Simulation summary

α-cristobalite SiO2(101) with 4.9 single silanols per nm², reaction O-SiH3* + Me2NNH2 → O-SiH2(NHNMe2)* + H2 (co-reactant's ligand exchange; following O-H* + SiH3(NiPr2) → O-SiH3* + HNiPr2; the grafted Si is bonded to one O of the surface), 1.63 nm² cell / HSE06-D3(BJ)//r2SCAN+rVV10 with a CCSD(T) cluster correction (remark: r2SCAN+rVV10 missed its lab check on barriers) / activation barrier (from the adsorbed state): 1.71 eV / transition-state energy (relative to the separated reactants): 0.77 eV / reverse barrier (from the adsorbed products): 1.72 eV
bare rutile SnO2(110), etch step *OH + *OH → *O + H2O(g) (H2O forming from OH and a neighbouring OH; once the site has reacted with 2 HF), 1.29 nm² cell / rev-vdW-DF2//r2SCAN+rVV10 (remark: not checked against measurements; sensitive to the slab's thickness; the initial surface may have a lower form) / activation barrier: 2.15 eV / reverse barrier (from the adsorbed products): 0.82 eV
Ge(100)(2×1) with two Br atoms per dimer (one on each Ge), etch step (*Ge)2(*GeBr)GeBr + MeOH(g) → (*Ge)2(*GeBr)Ge(OCH3) + HBr(g) (MeOH replacing Br), 1.28 nm² surface cell / RPBE//r2SCAN+rVV10 (remark: r2SCAN+rVV10 missed its lab check on barriers; the saddle may be that of another motion) / activation barrier (from the adsorbed state): 1.54 eV / transition-state energy (relative to the separated reactants): 1.61 eV / reverse barrier (from the adsorbed products): 0.72 eV / overall barrier (largest rise from any state to a later one, desorption included): 1.61 eV
clean TaC(100), etch step NF3(g) → F (on 1 Ta) + NF2 (on 1 Ta) (NF3 breaking its N-F bond), 1.29 nm² surface cell / r2SCAN+rVV10 (remark: not checked against measurements; no saddle was found; the barrier from the intact adsorbed state is unknown) / activation barrier (from the start of the path): 0.00 eV